Simulation summary

Within SevenNet-0 (machine-learned potential), Al2GeSiO7 [Cm] is found to have a mean atomic volume of 10.8 Å³ per atom. Within PBEsol, Co2PdNi [R-3m] is found to have a mean atomic volume of 11.6 Å³ per atom.